Computed values

crystal, system, method, average in-plane Young's modulus of the sheet [N/m]
InS, two-dimensional crystal, PET-OMat-S (machine-learned potential), 50.04